{"formula": "Ca0.25Sr0.75SnO3", "sg": "Pnma", "case": "random solid solution", "xc": "HSE06", "calculated band gap [eV]": 3.67}
{"formula": "tetragonal PbTiO3", "sg": "P4mm", "xc": "r2SCAN", "calculated band gap [eV]": 2.15}
{"formula": "Ge0.738Ti0.262O2", "sg": "P42/mnm", "case": "random solid solution", "xc": "HSE06", "calculated band gap [eV]": 3.55}
{"formula": "GaPAs (As content 89.1%)", "sg": "F-43m", "case": "random solid solution", "xc": "HSE06", "calculated band gap [eV]": 1.50}